| Compound | System | Method | Remark | Result |
|---|---|---|---|---|
| SiCO glass without hydrogen (carbon content 9 at.%, represented by Si42C10O64) | one HF molecule | r2SCAN on r2SCAN+rVV10 geometries | not checked against measurements; the glass is a bond-switching model; for the intact gas, which may also react with the glass | solution energy at the most stable site (relative to the free gas, negative if bound, median of 5 cells) -0.41 eV |
| OSG (SiCOH) with one methyl group per Si atom (modeled as Si22C22O33H66) | one CH4 molecule | r2SCAN on r2SCAN+rVV10 geometries | not checked against measurements; the glass is a bond-switching model | solution energy at the most stable site (relative to the free gas, negative if bound, median of 5 cells) -0.04 eV |
| OSG (SiCOH) with two methyl groups per three Si atoms (modeled as Si27C18O45H54) | one N2 molecule | r2SCAN on r2SCAN+rVV10 geometries | not checked against measurements; the glass is a bond-switching model | solution energy at the most stable site (relative to the free gas, negative if bound, median of 5 cells) -0.04 eV |
| hydrogenated amorphous silicon carbonitride (SiCN:H) with 21% H (modelled as Si46N32C26H28) | one H2 molecule | PBE0-D3(BJ) on r2SCAN+rVV10 geometries | not checked against measurements; the glass is a bond-switching model; for the intact gas, which may also react with the glass | solution energy at the most stable site (relative to the free gas, negative if bound, median of 5 cells) -0.17 eV |
| H-containing amorphous SiBCN (8 at.% H, simulated as Si28B24N54C8H10) | one H2O molecule | r2SCAN+rVV10 | not checked against measurements; the glass is a bond-switching model; for the intact gas, which may also react with the glass | solution energy at the most stable site (relative to the free gas, negative if bound, median of 5 cells) -0.98 eV; solution energy E_sol including ZPE at the lowest-energy site (vs. the free gas, negative = bound, median of 5 cells) -0.87 eV |
| organosilica glass (SiCOH) with Si:CH3 = 3:1 (model composition Si30C10O55H30) | one Xe atom | rev-vdW-DF2 on r2SCAN+rVV10 geometries | not checked against measurements; the glass is a bond-switching model | solution energy at the most stable site (relative to the free gas, negative if bound, median of 5 cells) -0.24 eV |
| C96H54 model of a-C:H at 36 at% H | one NO molecule | r2SCAN+rVV10 | not checked against measurements; the glass is a bond-switching model; the search can miss sites where the gas takes an electron or reacts | solution energy at the most stable site (relative to the free gas, negative if bound, median of 5 cells) -0.38 eV; solution energy E_sol including ZPE at the lowest-energy site (vs. the free gas, negative = bound, median of 5 cells) -0.37 eV |
| hydrogenated a-SiC containing 42 atom % H (Si40C44H60 supercell) | one N2 molecule | PBE0-D3(BJ) on r2SCAN+rVV10 geometries | not checked against measurements; the glass is a bond-switching model | solution energy at the most stable site (relative to the free gas, negative if bound, median of 5 cells) 0.01 eV |
| PSG with a cation fraction P/(P + Si) of 1/9 (model Si32P4O74) | one H2O molecule | r2SCAN+rVV10 | not checked against measurements; the glass is a bond-switching model | solution energy at the most stable site (relative to the free gas, negative if bound, median of 5 cells) -0.62 eV; solution energy E_sol including ZPE at the lowest-energy site (vs. the free gas, negative = bound, median of 5 cells) -0.49 eV |
| amorphous SiO2 with one OH group per six Si atoms (Si36O75H6 model) | one triplet O2 molecule | PBE0-D3(BJ) on r2SCAN+rVV10 geometries | not checked against measurements; the glass is a bond-switching model; the search can miss sites where the gas takes an electron or reacts | solution energy at the most stable site (relative to the free gas, negative if bound, median of 5 cells) -0.19 eV |
| Si3N4 glass | one Kr atom | r2SCAN on r2SCAN+rVV10 geometries | not checked against measurements; a learned potential made the glass | solution energy at the most stable site (relative to the free gas, negative if bound, median of 5 cells) 2.26 eV |
| amorphous hydrogenated silicon carbonitride (a-SiCN:H) containing 39 at.% hydrogen (Si36N22C28H54 model) | one Cl2 molecule | r2SCAN on r2SCAN+rVV10 geometries | not checked against measurements; the glass is a bond-switching model; for the intact gas, which may also react with the glass; in some cells the gas is partly an ion, which semilocal DFT favours | solution energy at the most stable site (relative to the free gas, negative if bound, median of 5 cells) -0.04 eV |
| HfSiO4 glass | one N2 molecule | r2SCAN+rVV10 | not checked against measurements; a learned potential made the glass | solution energy at the most stable site (relative to the free gas, negative if bound, median of 5 cells) -0.34 eV; solution energy E_sol including ZPE at the lowest-energy site (vs. the free gas, negative = bound, median of 5 cells) -0.31 eV |
| densified non-crystalline SiO2 | one Cl2 molecule | rev-vdW-DF2 on r2SCAN+rVV10 geometries | not checked against measurements; the glass is a bond-switching model; for the intact gas, which may also react with the glass | solution energy at the most stable site (relative to the free gas, negative if bound, median of 5 cells) 0.42 eV |
| amorphous ZrO2 | one N2 molecule | PBE0-D3(BJ) on r2SCAN+rVV10 geometries | not checked against measurements; a learned potential made the glass; for the intact gas, which may also react with the glass | solution energy at the most stable site (relative to the free gas, negative if bound, median of 5 cells) 1.15 eV |
| Si2N2O glass | one Ne atom | r2SCAN+rVV10 | not checked against measurements; a learned potential made the glass | solution energy at the most stable site (relative to the free gas, negative if bound, median of 5 cells) -0.09 eV; solution energy E_sol including ZPE at the lowest-energy site (vs. the free gas, negative = bound, median of 5 cells) -0.07 eV |